Calculated properties

1. KLaSn2Se6 (P4/mmm): r2SCAN near-Fermi-level density of states (DOS, window half-width ≈ 0.2 eV) 0.217 states/eV per atom
2. BaSrHfSnO6 (Pmmm), ε = +1.6% along [010], all other strain components zero: r2SCAN+SOC (remark: doubtful) direction-averaged hole mass m_h (harmonic mean) 1.225 mₑ
3. WTiSi2 (Pm), -0.8% uniaxial strain along [100]: PBEsol atomic volume 14 Å³/atom
4. CaSrHg2 (Fm-3m): LDA near-Fermi-level density of states (DOS, window half-width ≈ 0.2 eV) 0.562 states/eV per atom, mean magnitude of the group velocity on the Fermi surface 6.428 10⁵ m/s
5. ZrCuSi2 (P4/nmm): PET-MAD-S 1.6 (machine-learned potential) atomic volume 15 Å³/atom
6. HfS2 (hafnium disulfide), 2D sheet: HSEsol conduction band minimum below the vacuum level 5.0 eV
7. Rb3LiGe4 (Pnma): PET-OMat-S+D3(BJ) (machine-learned potential) lowest zone-centre optic mode frequency (negative when imaginary) -25.81 1/cm
8. ScCrO3 (scandium chromite) (R3c): HSE06 calculated E_g 4.2 eV